Within ωB97X-D3(BJ), the transition state of the gas-phase silylation Pt(CH3)2(cod) + SiH4 → Pt(SiH3)(CH3)(cod) + CH4 (singlet path, step 2 of 2; cod: 1,5-cyclooctadiene) is found to have a Pt-C distance (bond that the reaction breaks) of 2.26 Å, a Pt-C Mayer bond order (bond that the reaction breaks) of 0.52, a H-Si distance (bond that the reaction breaks) of 2.84 Å, a H-Si Mayer bond order (bond that the reaction breaks) of 0.04, a Pt-Si distance (bond that the reaction forms) of 2.38 Å and a Pt-Si Mayer bond order (bond that the reaction forms) of 0.80.

Within LDA on r2SCAN+rVV10 geometries, a proton bound to O at the head-to-tail 90° domain wall on (011) in polar orthorhombic (Pca21) HfO2 (a twin that exchanges b and c, by the operation (a,c,b), charge +1, defect at (0.25, 0.75, 0.75) of the non-polar parent's cell, 3-fold O site, one defect per 74 Å² of wall) (remark: not checked against measurements; the periodic cell distorts the wall's potential step; uncorrected for its images' field, which can attract the wall) is found to have a size of its energy difference between the two domains of 0.001 eV.

CF adsorbed on W(110) was studied in r2SCAN+rVV10//rev-vdW-DF2 (remark: the same calculation in rev-vdW-DF2 missed its lab check), where its formation energy (against CH4(g), HF(g) and H2(g)) equals 0.85 eV.

Within ωB97M-V//ωB97X-D3(BJ), the gas-phase DEA reaction W(O)H2 + e⁻ → WH2 + O⁻ (remark: not checked against measurements) is found to have a thermochemical threshold energy at 0 K of 6.07 eV.

Within r2SCAN with semicore states, a Zn atom (bonded to 4 O at 1.89 to 2.06 Å) in amorphous InGaZnO4 of low density (5.53 g/cm³) (defect-free, quenched sample 4) (remark: such values missed their lab check; a learned potential made the glass) is found to have a quadrupole coupling C_Q of ⁶⁷Zn of -21.5 MHz.

A Ga atom (bonded to 4 O; 3.19 Å from the defect) at an O vacancy (charge +2; the missing O was bonded to 1 Ga and 3 Zn; nearest metals Zn at 1.8 Å, Zn at 2.3 Å, Zn at 2.3 Å, Ga at 2.3 Å and Ga at 3.2 Å) in amorphous In-Ga-Zn oxide (In:Ga:Zn = 1:1:4) was studied in HSE06 on r2SCAN geometries (remark: such values missed their lab check; a learned potential made the glass; includes a lasting rearrangement of the glass), where its quadrupole coupling C_Q of ⁷¹Ga equals 12.7 MHz.

Within G0W0@r2SCAN + r2SCAN+rVV10 relaxation energies, a substitutional phosphorus impurity at the boron site in h-BN (space group P6_3/mmc) (remark: an unsure finite-size correction; the host's gap may be too narrow; not converged with the cell's size; not checked against measurements) is found to have a transition level above valence band (+2/+1) of 1.64 eV.

Within transition-state theory with Eckart tunneling on CCSD(T)//ωB97X-D3(BJ) (ωB97X-V for some structures), the exchange reaction WCl6(g) + BH3(g) → WHCl5(g) + BH2Cl(g) (remark: not checked against measurements; one step's saddle wasn't found in DFT; its basis overbinds saddles with such heavy atoms, so the barrier is probably too low) is found to have a log10 of the rate constant in cm³ molecule⁻¹ s⁻¹ (100 °C, high-pressure limit) of -15.8, a log10 of the rate constant in cm³ molecule⁻¹ s⁻¹ (200 °C, high-pressure limit) of -15.0, a log10 of the rate constant in cm³ molecule⁻¹ s⁻¹ (300 °C, high-pressure limit) of -14.4 and a log10 of the rate constant in cm³ molecule⁻¹ s⁻¹ (400 °C, high-pressure limit) of -14.0.